Simulation summary

We ran rev-vdW-DF2//r2SCAN+rVV10 on the reaction CCTBA → Co2(CO)5(C6H10)* + CO* (CCTBA = dicobalt hexacarbonyl tert-butylacetylene) at a full inhibitor layer of (dimethylamino)trimethylsilane (bound by SiMe3(NMe2) → SiC5H14N* + ½ H2; 1.9 per nm²) on bare Ru(0001) (1.57 nm² cell) (remark: not checked against measurements; the inhibitors move aside, over an unknown barrier) and found that its reaction energy (from the separated reactants to the adsorbed products) is -3.42 eV.

We ran transition-state theory on rev-vdW-DF2//r2SCAN+rVV10 on the reaction Ru(CO)3(dmbd·H)* + H2 → Ru(CO)2(dmbd·H)(H2)* + CO on amorphous WO3 with 4.1 OH per nm² (a model of tungsten's native oxide), carrying the product of O-H* + Ru(dmbd)(CO)3 → O-Ru(CO)3(dmbd·H)* (1.46 nm² cell, gas at 10 Pa) (remark: not checked against measurements; one patch of a glass that a learned potential made; the ligand could probably leave far faster unaided; the saddle may be that of another motion; with estimated vibrations) and found that its Arrhenius activation energy of the reaction from the adsorbed state (250 °C) is 1.39 eV, its log10 of the rate constant of the reaction from the adsorbed state in s⁻¹ (250 °C) is 1.1, its log10 of the reverse rate constant in s⁻¹ (250 °C) is 9.8 and its log10 of the reaction probability per collision (250 °C) is -11.7.

We ran transition-state theory on r2SCAN+rVV10 on bis(ethylcyclopentadienyl)ruthenium adsorbed on a full inhibitor layer of acetic acid (bound by AcOH + OH* → C2H3O2* + H2O; 3.8 per nm²), less one molecule per cell, on model Ru native oxide: disordered RuO2 overlayer on Ru(0001), 3.8 OH per nm² (1.57 nm² cell, gas at 10 Pa) (remark: not checked against measurements; a better pose may have been missed; one patch of a glass that a learned potential made; the reference layer relaxed to a lower form; with estimated vibrations) and found that its log10 of the equilibrium fractional coverage by the intact molecule, ignoring reactions (250 °C) is -5.6.

We ran transition-state theory on ωB97M-V//r2SCAN+rVV10 on (cyclopentadienyl)tris(dimethylamido)hafnium adsorbed on a full inhibitor layer of (dimethylamino)dimethyl(octyl)silane (bound by SiMe2(nOct)(NMe2) + H* → SiC10H23* + C2H7N; 2.8 per nm²), less one molecule per cell, on amorphous SiO2 with 4.1×10¹⁴ OH/cm² (1.45 nm² cell, gas at 10 Pa) (remark: not checked against measurements; a better pose may have been missed; one patch of a glass that a learned potential made; the reference layer relaxed to a lower form; the slab has a lower form; with estimated vibrations) and found that its log10 of the equilibrium fractional coverage by the intact molecule, ignoring reactions (250 °C) is -6.5.

We ran transition-state theory on rev-vdW-DF2//r2SCAN+rVV10 on MoCl5 adsorbed on a full inhibitor layer of (dimethylamino)trimethylsilane (bound by SiMe3(NMe2) → SiC5H14N* + ½ H2; 2.0 per nm²) on clean Cu(100) (1.01 nm² cell, gas at 10 Pa) (remark: not checked against measurements; the adsorbed precursor is ionized, so this holds only at about one per cell; with estimated vibrations) and found that its log10 of the equilibrium fractional coverage by the intact molecule, ignoring reactions (400 °C) is -3.0.

When the reaction CCTBA → Co2(CO)5(C6H10)* + CO* (CCTBA = dicobalt hexacarbonyl tert-butylacetylene) at a full inhibitor layer of aniline (bound by aniline → C6H6N* + ½ H2; 4.5 per nm²), less one molecule per cell, on clean TiN(100) surface (1.78 nm² cell) is calculated with r2SCAN+rVV10, the reacting Co-C distance at the transition state is 2.70 Å, the reacting Co-Ti distance at the transition state is 3.25 Å and the reacting C-Ti distance at the transition state is 2.19 Å.

When the reaction Mo(PhEt)2 → Mo(PhEt)* + PhEt (Mo(PhEt)2 = bis(ethylbenzene)molybdenum) on F/NH-terminated amorphous Si3N4 (4.3 F nm⁻², 4.3 NH nm⁻²) (1.16 nm² cell) is calculated with rev-vdW-DF2//r2SCAN+rVV10 (remark: r2SCAN+rVV10 missed its lab check on barriers; a lower path may exist; a structure isn't fully relaxed; from a constrained structure, not a true saddle; its edge-sharing tetrahedra may be unusually reactive; one patch of a glass that a learned potential made; the slab has a lower form), the transition-state energy (relative to the separated reactants) is 1.12 eV.

We ran rev-vdW-DF2//r2SCAN+rVV10 on methoxo(methyl)bis(methylcyclopentadienyl)hafnium adsorbed on Si(100)-(2×1) with one Si–NH2 and one Si–H per dimer and all Si–NH2 sites along the same edge of the row (1.18 nm² cell) (remark: not checked against measurements; crowded by its periodic images) and found that its molecular adsorption energy (negative if bound) is -0.76 eV.

When the reaction O-H* + Ru(EtCp)2 → O-Ru(EtCp)* + EtCpH (Ru(EtCp)2 = bis(ethylcyclopentadienyl)ruthenium) at a full inhibitor layer of (dimethylamino)trimethylsilane (bound by SiMe3(NMe2) + H* → SiC3H9* + C2H7N; 3.1 per nm²) on hydroxylated monoclinic HfO2(-111) slab with a terminal OH density of 2.3 nm⁻² and a bridging OH density of 2.3 nm⁻² (1.31 nm² cell) is calculated with HSE06-D3(BJ)//r2SCAN+rVV10 (remark: not checked against measurements; crowded by its periodic images; from a constrained structure, not a true saddle), the activation barrier (from the adsorbed state) is 6.51 eV.

When the reaction MoO2Cl2 → MoO2Cl* + Cl* at a full inhibitor layer of butylphosphonic acid (bound by BuPO3H2 → PC4H10O3* + ½ H2; 4.8 per nm²) on clean Pt(111) (1.67 nm² cell) is calculated with r2SCAN+rVV10 (remark: not checked against measurements; from a constrained structure, not a true saddle; the top may be a constrained point on the way into the layer), the transition-state energy (relative to the separated reactants) is 0.51 eV and the shift of the transition-state energy by the inhibitor (inhibited less uninhibited surface, each at its best site) is 2.11 eV.

When the reaction Ru(chd)(CO)3 → Ru(chd)(CO)2* + CO* (Ru(chd)(CO)3 = tricarbonyl(1,3-cyclohexadiene)ruthenium) on bare Co(0001) (0.84 nm² cell) is calculated with r2SCAN+rVV10 (remark: not checked against measurements; a structure isn't fully relaxed), the reaction energy (from the separated reactants to the adsorbed products, with the surface annealed) is -3.29 eV.

When the reaction MoF6 → MoF4* + F* + F* at a full inhibitor layer of butanal (bound by butanal → C4H7O* + ½ H2; 5.9 per nm²) on clean Mo(110) (1.54 nm² cell, gas at 10 Pa) is calculated with transition-state theory on r2SCAN+rVV10 (remark: not checked against measurements; each molecule is taken to wait as the bound ion; from a constrained structure, not a true saddle; the adsorbed precursor is ionized, so this holds only at about one per cell; the inhibitors move aside, over an unknown barrier; the top may be a constrained point on the way into the layer; with estimated vibrations), the Arrhenius activation energy of the reaction from the adsorbed state (400 °C) is 1.69 eV, the log10 of the prefactor of the reaction from the adsorbed state in s⁻¹ (400 °C) is 12.2 and the log10 of the rate constant of the reaction from the adsorbed state in s⁻¹ (400 °C) is -0.5.